DFT results

Mo2B2O9 (C2) | HSE06 | calculated direct gap E_g^dir: 4.63 eV